Relaxed structures from a DFT study of Hf on Ge's site at the 90° Shockley partial in Ge (Fd-3m)

They can include metastable forms and reference structures, such as a clean host or a free molecule. Learned potentials proposed many of the starting structures, and made any amorphous part.

The defect in the dipole's cell (Ge575Hf, charge -1, net moment 1 μB), relaxed in r2SCAN:
576
Lattice="19.6782 -19.7375 0.0104 21.9969 19.7375 -0.0297 0 0 16.0607" pbc="T T T"
Ge 20.502 -16.859 0.026
Ge 22.783 -16.025 0.019
Ge 15.74 -13.559 0.02
Ge 22.691 -13.57 0.012
Ge 18.057 -12.735 0.018
Ge 24.968 -12.71 0.006
Ge 11.016 -10.286 0.017
Ge 18.026 -10.266 0.012
Ge 24.934 -10.273 0
Ge 20.347 -9.449 0.007
Ge 20.379 -6.986 0.007
Ge 29.537 -6.282 -0.004
Ge 15.736 -6.153 0.003
Ge 22.703 -6.164 0
Ge 8.611 -6.146 0.013
Ge 36.276 -3.753 0.015
Ge 8.526 -3.67 0.003
Ge 15.838 -3.685 0.002
Ge 22.814 -3.701 0
Ge 31.82 -3.096 -0.013
Ge 3.822 -2.881 0.028
Ge 18.211 -2.875 0
Ge 18.531 -0.423 0.007
Ge 38.203 -0.425 0.035
Ge 20.869 0.416 -0.01
Ge 35.515 2.846 0.024
Ge 7.675 2.914 -0.002
Ge 21.167 2.869 0.001
Ge 14.363 3.018 0.015
Ge 30.669 3.588 0.026
Ge 23.519 3.693 0.003
Ge 37.825 3.708 0.004
Ge 16.666 3.766 0.002
Ge 30.672 6.088 -0.001
Ge 16.724 6.203 0.002
Ge 23.62 6.156 -0.001
Ge 19.03 7.009 -0.003
Ge 25.966 6.96 0.005
Ge 33.017 6.95 -0.004
Ge 25.988 9.432 0
Ge 19.045 9.458 0.001
Ge 14.451 10.263 0.013
Ge 21.35 10.283 -0.005
Ge 28.321 10.252 0.012
Ge 14.412 12.699 0.04
Ge 21.308 12.741 -0.003
Ge 28.29 12.732 0
Ge 16.692 13.539 0
Ge 23.615 13.562 -0.005
Ge 23.515 16.023 -0.003
Ge 18.859 16.851 0.004
Ge 31.764 -0.694 0.096
Ge 3.491 -0.417 0.093
Ge 1.125 0.413 0.051
Ge 7.95 0.446 0.077
Ge 35.838 0.371 0.077
Ge 13.926 0.641 0.275
Ge 11.607 0.648 1.307
Ge 11.047 3 1.842
Ge 12.199 -6.081 1.946
Ge 12.234 -3.577 1.877
Ge 24.359 0.392 1.937
Ge 8.717 7.061 1.936
Ge 17.044 -16.848 2.036
Ge 19.339 -16.015 2.034
Ge 19.237 -13.556 2.025
Ge 26.125 -13.532 1.999
Ge 14.548 -12.743 2.028
Ge 21.539 -12.734 2.018
Ge 14.526 -10.261 2.015
Ge 21.503 -10.277 2.013
Ge 28.374 -10.255 1.977
Ge 30.689 -9.503 1.998
Ge 9.844 -9.437 2.03
Ge 16.859 -9.44 2.023
Ge 23.805 -9.445 2.01
Ge 30.67 -7.087 2.002
Ge 16.886 -6.967 2.023
Ge 23.833 -6.994 2.008
Ge 9.845 -6.928 2.016
Ge 19.229 -6.16 2.016
Ge 26.142 -6.181 1.995
Ge 5.029 -3.691 2.04
Ge 19.336 -3.695 2.018
Ge 26.237 -3.73 1.993
Ge 21.684 -2.872 2.004
Ge 28.548 -2.937 2.005
Ge 35.144 -2.911 2.021
Ge 7.352 -2.829 2.048
Ge 14.68 -2.816 1.987
Ge 29.199 -0.549 2.009
Ge 34.536 -0.519 2.008
Ge 21.982 -0.419 1.991
Ge 17.496 0.424 2.036
Ge 39.352 0.422 2.012
Ge 24.685 2.846 1.992
Ge 31.901 2.813 2.028
Ge 4.265 2.883 2.021
Ge 17.727 2.881 2.012
Ge 27.092 3.615 1.99
Ge 20.05 3.705 2.008
Ge 34.264 3.661 2.022
Ge 6.51 3.764 1.983
Ge 13.276 3.897 1.996
Ge 27.147 6.103 1.997
Ge 34.219 6.14 2.008
Ge 20.152 6.163 2.004
Ge 13.302 6.301 2.006
Ge 29.51 6.901 2.032
Ge 15.61 7.04 2.008
Ge 22.474 6.991 2.003
Ge 29.517 9.412 2.015
Ge 15.606 9.469 2.015
Ge 22.501 9.454 2.004
Ge 17.899 10.289 2.005
Ge 24.825 10.274 2.003
Ge 17.852 12.735 2.006
Ge 24.793 12.742 2.004
Ge 20.141 13.563 2.003
Ge 27.114 13.577 2.006
Ge 20.034 16.015 2
Ge 22.317 16.848 2
Ge 22.002 19.311 2.012
Ge 32.935 -6.227 2.065
Ge 32.891 -3.783 2.078
Ge 15.181 -0.385 2.083
Ge 4.667 0.431 2.099
Ge 7.082 -0.358 2.203
Hf 31.872 0.201 2.48
Ge 11.743 -0.358 3.611
Ge 11.13 -2.765 3.912
Ge 27.77 0.305 3.861
Ge 35.864 0.385 3.914
Ge 9.891 3.851 3.863
Ge 9.877 6.274 3.919
Ge 20.513 -16.851 4.041
Ge 22.792 -16.012 4.038
Ge 15.748 -13.563 4.033
Ge 22.693 -13.56 4.027
Ge 18.063 -12.737 4.033
Ge 24.981 -12.73 4.017
Ge 11.01 -10.296 4.037
Ge 18.031 -10.272 4.026
Ge 24.942 -10.286 4.013
Ge 20.35 -9.454 4.021
Ge 27.235 -9.465 3.993
Ge 13.34 -9.421 4.015
Ge 20.381 -6.993 4.018
Ge 27.238 -7.036 4.003
Ge 13.353 -6.918 3.99
Ge 29.549 -6.297 4.01
Ge 22.7 -6.165 4.013
Ge 8.682 -6.057 4.034
Ge 15.716 -6.126 4.029
Ge 29.574 -3.891 3.999
Ge 22.809 -3.708 4.007
Ge 36.296 -3.738 4.021
Ge 15.791 -3.646 4.035
Ge 8.668 -3.535 4.028
Ge 3.793 -2.889 4.037
Ge 18.186 -2.862 4.027
Ge 25.132 -2.886 3.995
Ge 3.468 -0.424 4.046
Ge 25.415 -0.433 3.961
Ge 38.237 -0.419 4.008
Ge 1.138 0.422 4.026
Ge 20.875 0.415 4.027
Ge 28.217 2.753 4.019
Ge 14.3 2.907 3.979
Ge 21.177 2.87 4.01
Ge 35.526 2.854 4.012
Ge 7.625 3.013 4.017
Ge 16.612 3.712 4.014
Ge 23.531 3.691 3.994
Ge 37.834 3.708 4.012
Ge 16.702 6.167 4.012
Ge 23.632 6.16 4.002
Ge 33.01 6.935 4.021
Ge 19.012 6.987 4.009
Ge 25.98 6.968 3.996
Ge 12.165 7.069 4.011
Ge 19.035 9.44 4.006
Ge 26.007 9.45 4.003
Ge 12.154 9.486 4.014
Ge 14.458 10.27 4.021
Ge 21.34 10.271 4.01
Ge 28.345 10.287 4.01
Ge 14.427 12.7 4.037
Ge 21.299 12.729 4.009
Ge 28.338 12.786 4.006
Ge 16.702 13.552 4.013
Ge 23.603 13.552 4.009
Ge 23.495 16.011 4.006
Ge 18.881 16.856 4.006
Ge 31.771 -2.883 4.125
Ge 18.504 -0.409 4.083
Ge 14.039 0.445 4.063
Ge 30.677 3.503 4.093
Ge 30.672 6.035 4.062
Ge 8.051 0.625 4.305
Ge 31.086 -0.545 4.897
Ge 10.361 0.638 5.347
Ge 28.811 -0.672 5.833
Ge 10.927 2.979 5.871
Ge 19.233 -13.564 6.044
Ge 26.127 -13.513 6.039
Ge 14.56 -12.735 6.038
Ge 21.535 -12.742 6.038
Ge 14.531 -10.258 6.021
Ge 21.494 -10.287 6.032
Ge 28.388 -10.26 5.995
Ge 23.796 -9.463 6.021
Ge 30.689 -9.462 6.029
Ge 9.839 -9.44 6.042
Ge 16.864 -9.443 6.03
Ge 16.892 -6.974 6.025
Ge 23.81 -7.018 6.022
Ge 30.683 -7.041 6.034
Ge 9.842 -6.936 6.04
Ge 19.234 -6.165 6.023
Ge 26.113 -6.218 6.012
Ge 12.191 -6.088 6.014
Ge 26.167 -3.787 6.012
Ge 5.011 -3.713 6.032
Ge 19.344 -3.703 6.021
Ge 12.22 -3.585 5.989
Ge 28.469 -3.062 5.996
Ge 21.691 -2.874 6.014
Ge 35.171 -2.898 6.029
Ge 7.313 -2.825 6.024
Ge 21.997 -0.422 6.018
Ge 34.92 -0.426 5.996
Ge 24.336 0.413 5.979
Ge 39.389 0.422 6.003
Ge 4.272 2.898 6.034
Ge 17.714 2.873 6.023
Ge 24.657 2.866 6.009
Ge 13.238 3.739 5.996
Ge 20.047 3.697 6.014
Ge 27.039 3.66 5.99
Ge 34.328 3.672 6.043
Ge 6.523 3.79 6.045
Ge 27.126 6.135 6.01
Ge 34.238 6.147 6.025
Ge 13.273 6.184 6.001
Ge 20.149 6.16 6.015
Ge 29.481 6.943 6.029
Ge 8.736 7.045 5.954
Ge 15.577 6.996 6.017
Ge 22.476 6.98 6.011
Ge 15.591 9.439 6.022
Ge 22.501 9.444 6.014
Ge 29.504 9.438 6.021
Ge 17.892 10.259 6.012
Ge 24.824 10.259 6.012
Ge 17.857 12.704 6.006
Ge 24.787 12.728 6.012
Ge 20.142 13.557 6.016
Ge 27.105 13.558 6.012
Ge 20.045 16.014 6.012
Ge 22.33 16.85 6.017
Ge 22.06 19.321 6.02
Ge 17.034 -16.855 6.055
Ge 19.333 -16.024 6.052
Ge 32.97 -6.23 6.055
Ge 32.942 -3.798 6.068
Ge 14.633 -2.813 6.068
Ge 6.802 -0.386 6.133
Ge 4.498 0.43 6.077
Ge 17.326 0.429 6.093
Ge 32.014 2.781 6.142
Ge 14.9 -0.347 6.203
Ge 32.634 0.365 6.502
Ge 10.226 -0.391 7.627
Ge 10.848 -2.803 7.92
Ge 27.855 0.346 7.877
Ge 9.893 3.838 7.912
Ge 22.701 -13.56 8.045
Ge 24.979 -12.695 8.039
Ge 18.023 -10.269 8.044
Ge 24.951 -10.253 8.032
Ge 13.345 -9.452 8.029
Ge 20.344 -9.45 8.039
Ge 27.252 -9.436 8.004
Ge 13.377 -6.964 8.004
Ge 20.372 -6.988 8.038
Ge 27.27 -6.997 8.017
Ge 15.731 -6.157 8.034
Ge 22.695 -6.166 8.03
Ge 29.579 -6.199 8.037
Ge 8.608 -6.143 8.044
Ge 29.614 -3.754 8.04
Ge 36.319 -3.79 8.009
Ge 8.523 -3.667 8.034
Ge 15.835 -3.687 8.033
Ge 22.797 -3.704 8.03
Ge 18.208 -2.877 8.029
Ge 25.125 -2.884 8.016
Ge 18.532 -0.424 8.036
Ge 25.465 -0.433 7.962
Ge 38.339 -0.431 8.024
Ge 20.871 0.416 8.012
Ge 36.029 0.374 7.997
Ge 28.203 2.807 7.982
Ge 7.675 2.914 8.028
Ge 21.165 2.87 8.026
Ge 14.366 3.016 8.044
Ge 30.622 3.587 8.048
Ge 23.516 3.694 8.02
Ge 37.833 3.708 8.043
Ge 16.669 3.765 8.028
Ge 30.65 6.087 8.034
Ge 16.726 6.202 8.024
Ge 23.618 6.157 8.024
Ge 9.869 6.259 7.962
Ge 33 6.935 8.025
Ge 12.169 7.032 8.002
Ge 19.032 7.009 8.024
Ge 25.963 6.96 8.023
Ge 25.985 9.433 8.026
Ge 12.162 9.452 8.005
Ge 19.046 9.459 8.024
Ge 14.458 10.259 8.03
Ge 21.353 10.279 8.023
Ge 28.318 10.253 8.032
Ge 14.428 12.693 8.049
Ge 21.311 12.737 8.023
Ge 28.287 12.733 8.026
Ge 16.716 13.513 8.012
Ge 23.617 13.559 8.023
Ge 23.516 16.02 8.024
Ge 18.892 16.838 8.023
Ge 20.515 -16.854 8.06
Ge 22.794 -16.018 8.053
Ge 15.74 -13.563 8.052
Ge 18.057 -12.736 8.051
Ge 11.008 -10.296 8.052
Ge 31.926 -2.976 8.134
Ge 3.823 -2.881 8.057
Ge 3.505 -0.416 8.129
Ge 1.149 0.418 8.091
Ge 7.945 0.446 8.11
Ge 35.533 2.819 8.054
Ge 13.93 0.639 8.305
Ge 32.517 -0.653 8.742
Ge 11.61 0.647 9.335
Ge 34.793 -0.634 9.84
Ge 12.234 -3.575 9.908
Ge 11.049 2.998 9.871
Ge 26.127 -13.533 10.03
Ge 21.54 -12.733 10.049
Ge 14.502 -10.298 10.045
Ge 21.504 -10.276 10.042
Ge 28.377 -10.257 10.007
Ge 30.692 -9.508 10.022
Ge 23.806 -9.442 10.04
Ge 30.682 -7.092 10.024
Ge 23.831 -6.991 10.036
Ge 9.843 -6.925 10.046
Ge 19.217 -6.17 10.047
Ge 26.14 -6.175 10.024
Ge 12.197 -6.08 9.977
Ge 19.324 -3.702 10.05
Ge 26.226 -3.721 10.024
Ge 35.222 -3.03 10.045
Ge 21.671 -2.876 10.036
Ge 28.538 -2.924 10.049
Ge 14.68 -2.814 10.019
Ge 28.753 -0.458 9.974
Ge 21.96 -0.42 10.028
Ge 24.326 0.404 9.984
Ge 17.73 2.884 10.042
Ge 24.662 2.857 10.024
Ge 34.172 3.524 10.04
Ge 27.057 3.638 10.021
Ge 20.055 3.706 10.04
Ge 6.512 3.763 10.015
Ge 13.279 3.893 10.024
Ge 34.16 6.049 10.03
Ge 27.132 6.121 10.028
Ge 20.152 6.166 10.035
Ge 13.305 6.297 10.033
Ge 15.614 7.032 10.032
Ge 22.476 6.989 10.035
Ge 8.719 7.06 9.965
Ge 29.507 9.428 10.042
Ge 15.615 9.458 10.033
Ge 22.5 9.453 10.036
Ge 17.905 10.282 10.034
Ge 24.824 10.27 10.035
Ge 17.862 12.726 10.035
Ge 24.79 12.74 10.037
Ge 20.149 13.555 10.033
Ge 27.111 13.575 10.036
Ge 20.045 16.006 10.031
Ge 22.325 16.845 10.032
Ge 17.053 -16.854 10.068
Ge 19.345 -16.015 10.066
Ge 19.238 -13.558 10.055
Ge 14.505 -12.796 10.056
Ge 16.84 -9.463 10.053
Ge 9.838 -9.434 10.059
Ge 16.873 -6.983 10.054
Ge 32.971 -6.303 10.1
Ge 32.96 -3.887 10.124
Ge 5.025 -3.693 10.072
Ge 7.348 -2.829 10.08
Ge 15.187 -0.384 10.115
Ge 4.663 0.43 10.141
Ge 17.504 0.425 10.069
Ge 39.373 0.419 10.05
Ge 31.699 2.767 10.12
Ge 4.267 2.882 10.054
Ge 29.492 6.925 10.057
Ge 22.019 19.308 10.052
Ge 7.079 -0.359 10.239
Ge 31.038 0.365 10.331
Ge 11.745 -0.357 11.64
Ge 11.129 -2.764 11.942
Ge 35.782 0.349 11.932
Ge 9.891 3.846 11.892
Ge 9.876 6.268 11.947
Ge 24.978 -12.735 12.047
Ge 24.937 -10.292 12.042
Ge 20.343 -9.461 12.049
Ge 27.229 -9.476 12.021
Ge 13.336 -9.426 12.043
Ge 20.375 -6.999 12.047
Ge 27.227 -7.049 12.029
Ge 13.351 -6.921 12.019
Ge 29.537 -6.324 12.023
Ge 22.693 -6.168 12.042
Ge 29.558 -3.92 12.028
Ge 22.797 -3.71 12.037
Ge 25.117 -2.888 12.028
Ge 25.361 -0.43 12.023
Ge 38.184 -0.436 12.004
Ge 27.686 0.358 12.004
Ge 35.491 2.824 12.025
Ge 14.301 2.908 12.01
Ge 21.178 2.871 12.048
Ge 7.626 3.01 12.048
Ge 16.614 3.714 12.045
Ge 23.532 3.691 12.042
Ge 37.812 3.685 12.03
Ge 16.703 6.169 12.044
Ge 23.63 6.16 12.04
Ge 33 6.927 12.045
Ge 19.013 6.988 12.043
Ge 25.978 6.967 12.04
Ge 12.165 7.058 12.037
Ge 19.033 9.443 12.044
Ge 26.005 9.45 12.04
Ge 12.156 9.473 12.038
Ge 21.339 10.271 12.045
Ge 28.341 10.293 12.043
Ge 21.296 12.73 12.048
Ge 28.335 12.79 12.038
Ge 23.601 13.551 12.044
Ge 23.491 16.009 12.044
Ge 18.894 16.846 12.04
Ge 20.512 -16.856 12.075
Ge 22.791 -16.016 12.07
Ge 15.73 -13.584 12.058
Ge 22.691 -13.565 12.057
Ge 18.05 -12.751 12.059
Ge 11.008 -10.301 12.06
Ge 18.022 -10.284 12.054
Ge 8.68 -6.055 12.064
Ge 15.714 -6.128 12.059
Ge 36.326 -3.776 12.081
Ge 15.79 -3.646 12.066
Ge 8.667 -3.534 12.058
Ge 31.794 -3.032 12.118
Ge 3.79 -2.892 12.072
Ge 18.185 -2.861 12.06
Ge 3.456 -0.428 12.089
Ge 18.509 -0.408 12.122
Ge 1.119 0.416 12.08
Ge 14.041 0.446 12.093
Ge 20.884 0.416 12.077
Ge 28.167 2.798 12.066
Ge 30.644 6.087 12.096
Ge 14.471 10.224 12.051
Ge 14.453 12.639 12.07
Ge 16.715 13.52 12.056
Ge 30.601 3.587 12.153
Ge 8.053 0.622 12.338
Ge 31.209 -0.675 12.545
Ge 10.363 0.637 13.377
Ge 28.982 -0.66 13.808
Ge 10.927 2.978 13.902
Ge 14.53 -10.26 14.048
Ge 28.381 -10.274 14.022
Ge 23.793 -9.464 14.049
Ge 23.812 -7.015 14.048
Ge 26.115 -6.21 14.036
Ge 12.192 -6.087 14.042
Ge 26.176 -3.77 14.036
Ge 12.22 -3.585 14.018
Ge 28.481 -3.039 14.011
Ge 34.881 -0.463 14.048
Ge 13.238 3.74 14.027
Ge 34.235 6.146 14.049
Ge 13.271 6.185 14.033
Ge 8.732 7.034 13.981
Ge 22.475 6.981 14.048
Ge 22.5 9.444 14.049
Ge 24.824 10.26 14.049
Ge 24.786 12.728 14.046
Ge 27.105 13.556 14.047
Ge 17.013 -16.863 14.079
Ge 19.318 -16.033 14.077
Ge 19.224 -13.572 14.07
Ge 26.122 -13.52 14.068
Ge 14.557 -12.739 14.064
Ge 21.528 -12.747 14.065
Ge 21.491 -10.289 14.06
Ge 30.683 -9.486 14.05
Ge 9.84 -9.439 14.07
Ge 16.863 -9.444 14.059
Ge 30.67 -7.071 14.05
Ge 16.894 -6.975 14.054
Ge 9.843 -6.935 14.067
Ge 32.974 -6.308 14.071
Ge 19.235 -6.165 14.055
Ge 32.941 -3.899 14.066
Ge 5.011 -3.715 14.066
Ge 19.347 -3.703 14.053
Ge 21.695 -2.873 14.051
Ge 35.144 -2.93 14.061
Ge 7.313 -2.826 14.055
Ge 14.634 -2.812 14.099
Ge 22.014 -0.422 14.074
Ge 4.499 0.427 14.11
Ge 17.325 0.432 14.127
Ge 24.363 0.406 14.074
Ge 39.281 0.403 14.052
Ge 31.988 2.809 14.114
Ge 4.271 2.894 14.065
Ge 17.713 2.876 14.057
Ge 24.662 2.862 14.06
Ge 20.047 3.698 14.051
Ge 27.045 3.656 14.076
Ge 34.314 3.671 14.06
Ge 6.521 3.784 14.075
Ge 27.128 6.134 14.059
Ge 20.148 6.161 14.05
Ge 15.577 6.991 14.055
Ge 29.476 6.964 14.078
Ge 15.592 9.431 14.068
Ge 29.501 9.451 14.058
Ge 17.89 10.259 14.055
Ge 17.851 12.706 14.063
Ge 20.135 13.562 14.055
Ge 20.037 16.022 14.061
Ge 22.322 16.851 14.056
Ge 21.991 19.316 14.059
Ge 6.802 -0.388 14.165
Ge 14.898 -0.345 14.234
Ge 32.584 0.387 14.172
Ge 10.229 -0.392 15.656
Ge 9.892 3.838 15.943
Ge 27.232 -9.468 16.03
Ge 13.381 -6.958 16.033
Ge 27.233 -7.039 16.043
Ge 29.536 -3.867 16.049
Ge 25.144 -2.876 16.05
Ge 10.85 -2.804 15.95
Ge 25.594 -0.439 16.019
Ge 28.078 0.265 15.995
Ge 28.266 2.758 16.035
Ge 9.867 6.259 15.993
Ge 12.166 7.034 16.034
Ge 12.156 9.454 16.039
Ge 13.352 -9.444 16.058
